Relaxed structures from a DFT study of AlF3 adsorbed on Al-terminated Al3Ta(110) precovered with 8.6 C per nm²

They can include metastable forms and reference structures, such as a clean host or a free molecule. Learned potentials proposed many of the starting structures, and made any amorphous part.

A slab (Al67C12F3Ta18), relaxed in rev-vdW-DF2 with the first 48 atoms held:
100
Lattice="10.8783 0 0 -2.7196 12.8247 0 0 0 25" pbc="T T F"
Al 1.36 2.138 6
Al 4.079 2.138 6
Al 6.799 2.138 6
Al 9.518 2.138 6
Al -1.36 6.412 6
Al 1.36 6.412 6
Al 4.079 6.412 6
Al 6.799 6.412 6
Al -1.36 10.687 6
Al 1.36 10.687 6
Al 4.079 10.687 6
Al 6.799 10.687 6
Al 0 0 7.36
Ta 2.72 0 7.36
Al 5.439 0 7.36
Ta 8.159 0 7.36
Ta 0 4.275 7.36
Al 2.72 4.275 7.36
Ta 5.439 4.275 7.36
Al 8.159 4.275 7.36
Al 0 8.55 7.36
Ta 2.72 8.55 7.36
Al 5.439 8.55 7.36
Ta 8.159 8.55 7.36
Al 1.36 2.138 8.72
Al 4.079 2.138 8.72
Al 6.799 2.138 8.72
Al 9.518 2.138 8.72
Al -1.36 6.412 8.72
Al 1.36 6.412 8.72
Al 4.079 6.412 8.72
Al 6.799 6.412 8.72
Al -1.36 10.687 8.72
Al 1.36 10.687 8.72
Al 4.079 10.687 8.72
Al 6.799 10.687 8.72
Ta 0 0 10.079
Al 2.72 0 10.079
Ta 5.439 0 10.079
Al 8.159 0 10.079
Al 0 4.275 10.079
Ta 2.72 4.275 10.079
Al 5.439 4.275 10.079
Ta 8.159 4.275 10.079
Ta 0 8.55 10.079
Al 2.72 8.55 10.079
Ta 5.439 8.55 10.079
Al 8.159 8.55 10.079
Al 4.038 2.104 11.248
Al 1.26 2.131 11.265
Al 6.768 2.097 11.287
Al 9.476 2.087 11.304
Al 1.381 6.389 11.325
Al 4.127 10.693 11.324
Al 4.057 6.331 11.537
Al -1.345 10.76 11.454
Al 6.839 10.782 11.482
Al 6.853 6.317 11.559
Al -1.282 6.482 11.596
Al 1.384 10.815 11.55
Ta 2.529 0.308 12.719
Ta 2.596 8.526 12.728
Ta 8.01 0.077 12.806
Al 8.118 3.82 12.834
Al 5.23 8.576 12.808
Al 2.699 3.665 12.914
Ta 5.454 4 12.86
Ta 0.085 4.106 12.884
Al 5.336 0.486 13.021
Ta 8.219 8.68 12.995
Al 10.722 0.424 13.124
Al -0.005 9.133 13.27
C 1.283 2.125 13.363
C 6.717 2.191 13.369
C 6.942 5.385 13.532
C 4.112 6.989 13.556
C -1.202 7.31 13.721
C 1.824 10.124 13.775
Al 0.731 6.741 13.852
Al 3.722 10.892 13.872
C 1.511 4.983 14.066
C 6.626 8.596 14.238
Al -1.592 11.119 14.221
Al 6.378 10.573 14.29
C 9.401 3.806 14.419
C 4.084 3.64 14.494
Al 8.72 5.723 14.465
Al 5.903 6.778 14.502
C 4.029 0.647 14.608
Al 3.34 5.504 14.611
Al 0.905 11.563 14.741
C 9.52 0.812 14.767
Al 8.083 2.203 14.977
Al -0.026 2.415 15.046
Al 2.651 2.096 15.056
Al 5.412 2.173 15.114
F -2.084 11.707 16.047
F 6.356 10.986 16.083
Al 7.235 12.543 16.301
F 9.815 0.219 17.878

A slab (Al67C12F3Ta18), relaxed in rev-vdW-DF2 with the first 48 atoms held:
100
Lattice="10.8783 0 0 -2.7196 12.8247 0 0 0 25" pbc="T T F"
Al 1.36 2.138 6
Al 4.079 2.138 6
Al 6.799 2.138 6
Al 9.518 2.138 6
Al -1.36 6.412 6
Al 1.36 6.412 6
Al 4.079 6.412 6
Al 6.799 6.412 6
Al -1.36 10.687 6
Al 1.36 10.687 6
Al 4.079 10.687 6
Al 6.799 10.687 6
Al 0 0 7.36
Ta 2.72 0 7.36
Al 5.439 0 7.36
Ta 8.159 0 7.36
Ta 0 4.275 7.36
Al 2.72 4.275 7.36
Ta 5.439 4.275 7.36
Al 8.159 4.275 7.36
Al 0 8.55 7.36
Ta 2.72 8.55 7.36
Al 5.439 8.55 7.36
Ta 8.159 8.55 7.36
Al 1.36 2.138 8.72
Al 4.079 2.138 8.72
Al 6.799 2.138 8.72
Al 9.518 2.138 8.72
Al -1.36 6.412 8.72
Al 1.36 6.412 8.72
Al 4.079 6.412 8.72
Al 6.799 6.412 8.72
Al -1.36 10.687 8.72
Al 1.36 10.687 8.72
Al 4.079 10.687 8.72
Al 6.799 10.687 8.72
Ta 0 0 10.079
Al 2.72 0 10.079
Ta 5.439 0 10.079
Al 8.159 0 10.079
Al 0 4.275 10.079
Ta 2.72 4.275 10.079
Al 5.439 4.275 10.079
Ta 8.159 4.275 10.079
Ta 0 8.55 10.079
Al 2.72 8.55 10.079
Ta 5.439 8.55 10.079
Al 8.159 8.55 10.079
Al 9.528 2.11 11.245
Al 4.031 2.145 11.301
Al 6.775 2.113 11.251
Al 1.359 2.172 11.316
Al 6.879 6.386 11.441
Al 1.462 6.372 11.484
Al -1.402 10.702 11.457
Al 1.3 10.707 11.548
Al 4.043 10.734 11.456
Al 6.802 10.753 11.488
Al 9.514 6.324 11.565
Al 4.133 6.418 11.594
Ta 2.643 0.161 12.72
Ta 8.152 0.219 12.73
Al -0.056 8.446 12.696
Ta 8.125 8.567 12.826
Al -0.001 0.396 12.883
Al 5.424 0.358 12.911
Al 8.22 3.599 12.924
Ta 2.652 8.617 12.851
Al 5.364 8.808 12.944
Ta 5.6 3.999 12.963
Ta 0.133 4.106 12.967
C 6.734 2.056 13.347
C 1.197 2.005 13.434
Al 2.714 3.258 13.476
C -1.046 6.723 13.583
C 4.308 7.122 13.656
C 7.076 5.045 13.85
C 1.115 9.793 13.771
C 1.693 5 13.906
Al 6.314 6.814 14.078
Al 4.354 10.91 14.2
Al 7.35 11.181 14.235
C -1.546 12.065 14.152
Al 0.894 6.706 14.292
Al -0.82 10.307 14.281
C 9.347 0.43 14.439
C 4.04 0.387 14.507
Al 3.526 5.529 14.454
C 9.468 3.476 14.565
C 4.291 3.721 14.554
Al 8.829 5.327 14.708
Al 1.922 11.308 14.852
Al 7.979 1.927 15.034
Al -0.179 1.959 14.992
Al 5.249 2.036 15.059
Al -1.541 7.883 15.231
Al 2.105 0.652 15.303
F 0.244 7.306 15.869
F -1.065 9.461 16
F 8.712 6.445 16.197

A slab (Al66C12Ta18), relaxed in rev-vdW-DF2 with the first 48 atoms held:
96
Lattice="10.8783 0 0 -2.7196 12.8247 0 0 0 25" pbc="T T F"
Al 1.36 2.138 6
Al 4.079 2.138 6
Al 6.799 2.138 6
Al 9.518 2.138 6
Al -1.36 6.412 6
Al 1.36 6.412 6
Al 4.079 6.412 6
Al 6.799 6.412 6
Al -1.36 10.687 6
Al 1.36 10.687 6
Al 4.079 10.687 6
Al 6.799 10.687 6
Al 0 0 7.36
Ta 2.72 0 7.36
Al 5.439 0 7.36
Ta 8.159 0 7.36
Ta 0 4.275 7.36
Al 2.72 4.275 7.36
Ta 5.439 4.275 7.36
Al 8.159 4.275 7.36
Al 0 8.55 7.36
Ta 2.72 8.55 7.36
Al 5.439 8.55 7.36
Ta 8.159 8.55 7.36
Al 1.36 2.138 8.72
Al 4.079 2.138 8.72
Al 6.799 2.138 8.72
Al 9.518 2.138 8.72
Al -1.36 6.412 8.72
Al 1.36 6.412 8.72
Al 4.079 6.412 8.72
Al 6.799 6.412 8.72
Al -1.36 10.687 8.72
Al 1.36 10.687 8.72
Al 4.079 10.687 8.72
Al 6.799 10.687 8.72
Ta 0 0 10.079
Al 2.72 0 10.079
Ta 5.439 0 10.079
Al 8.159 0 10.079
Al 0 4.275 10.079
Ta 2.72 4.275 10.079
Al 5.439 4.275 10.079
Ta 8.159 4.275 10.079
Ta 0 8.55 10.079
Al 2.72 8.55 10.079
Ta 5.439 8.55 10.079
Al 8.159 8.55 10.079
Al 4.041 2.107 11.247
Al 1.263 2.131 11.263
Al 6.768 2.105 11.297
Al 9.486 2.098 11.3
Al 1.393 6.395 11.336
Al 4.097 10.679 11.332
Al 4.064 6.357 11.541
Al -1.371 10.761 11.498
Al 1.376 10.813 11.544
Al 6.814 10.752 11.477
Al 6.864 6.33 11.552
Al -1.302 6.451 11.579
Ta 2.575 0.322 12.715
Ta 2.597 8.566 12.741
Ta 8.053 0.098 12.834
Al 8.113 3.856 12.829
Al 5.233 8.651 12.839
Al 2.7 3.66 12.911
Ta 5.436 4.041 12.861
Ta 0.099 4.113 12.9
Ta 8.166 8.561 12.891
Al 10.798 0.216 12.992
Al 5.345 0.419 13.018
Al -0.042 9.105 13.202
C 1.312 2.101 13.342
C 6.644 2.231 13.367
C 6.954 5.404 13.552
C 4.155 7.001 13.559
C -1.181 7.274 13.687
C 1.787 10.148 13.782
Al 0.754 6.776 13.883
C 1.524 5.012 14.028
Al 3.784 10.833 13.953
C 6.653 8.676 14.245
C 9.371 0.85 14.268
Al 6.654 10.715 14.318
C 9.382 3.752 14.44
Al -1.618 11.063 14.358
C 4.061 3.646 14.508
Al 8.753 5.698 14.479
Al 5.95 6.842 14.479
C 3.982 0.61 14.558
Al 3.356 5.522 14.582
Al 0.834 11.525 14.843
Al -0.118 2.227 14.944
Al 8.016 2.209 14.946
Al 2.607 2.07 15.038
Al 5.358 2.155 15.066
